At the r²SCAN level, Rb₃CoH₆ in Fm3̄m (at 3 GPa) shows a median energy of the optical transitions of 7.639 eV.